Calculated properties

| crystal | space group | system | functional | remark | ionization potential [eV] |
|---|---|---|---|---|---|
| monoclinic HfSSe | Cm | two-dimensional crystal, thickness of 2 layers | PBEsol | - | 5.83 |
| Ga2TeSe | R3m | sheet, 3 layers | r2SCAN | doubtful | 4.61 |